First-principles data

## InF3(01-12) facet, reaction In(py)* + 3 F* → In vacancy + InF3(py)(g) (py = pyridine) at a top In atom (originally bonded to 6 F), lateral cell area of 1.17 nm²
ωB97M-V//r2SCAN+rVV10 results
remark: not checked against measurements
E_des(etch product): 4.44 eV